* substrate-free HfO2 film with a thickness of 8 cation layers, cut parallel to the (011) plane of the polar Pca21 crystal, P ∥ c, 3 × (O → NH) per face, 37 Å² cell: HSE06 on r²SCAN+rVV10 geometries (remark: not checked against measurements; it may have no barrier to the lower form; sensitive to the arrangement of H; only metastable; the k-mesh can miss a band edge) electron affinity E_vac − EC (bulk EC, surface with negative bound polarization charge) 0.28 eV
* 6-cation-layer CeO2(100) slab (fluorite, Fm-3m) in vacuum, uncapped, lattice free to relax in plane, pre-relaxation areas: one-shot HSE06 on r²SCAN+rVV10 orbitals and geometries (remark: not checked against measurements; one-shot gaps come out too wide in this compound; the k-mesh can miss a band edge) E_vac − E_CBM averaged over both faces 3.82 eV, computed energy band gap (counting any surface states) 4.2 eV
* unsupported (010) nanosheet comprising 5 cationic layers of m-ZrO2 (P21/c), clean slab: one-shot HSE06 on r²SCAN+rVV10 orbitals and geometries (remark: not checked against measurements; the k-mesh can miss a band edge) electron affinity measured from the bulk EC to the mean of the two surface vacuum levels 3.49 eV
* 4-cation-layer unsupported (101) slab of anatase TiO2 (space group I41/amd), p(2×1), both faces with 1 O replaced by 2 Cl apiece, per 39 Å² cell: r²SCAN+rVV10 (remark: not checked against measurements; the k-mesh can miss a band edge) electron affinity measured from the bulk EC to the mean of the two surface vacuum levels 6.25 eV
* free-standing rutile (P42/mnm) TiO2(110) slab with 6 cation layers, 2×1 cell, bare faces, 2 scandium in place of titanium and 1 oxygen vacancy per 38 Å² cell, dopants in the middle layers: one-shot HSE06 on r²SCAN+rVV10 orbitals and geometries (remark: not checked against measurements; one-shot gaps come out too wide in this compound; the k-mesh can miss a band edge) electron affinity χ on the side with the higher vacuum level 4.50 eV, E_vac − E_CBM on the side where the vacuum level is lower 4.39 eV, computed energy band gap (counting any surface states) 3.8 eV
* substrate-free Hf0.5Zr0.5O2 film with a thickness of 16 cation layers, cut parallel to the (101) plane of the polar Pca21 crystal, Ps along c, interleaved Hf and Zr atomic layers, nothing adsorbed: r²SCAN+rVV10 (remark: not checked against measurements; it may have no barrier to the lower form; only metastable; the k-mesh can miss a band edge) E_vac − E_CBM(bulk) at the positive polar face -0.13 eV, electron affinity E_vac − EC (bulk EC, surface with negative bound polarization charge) 3.87 eV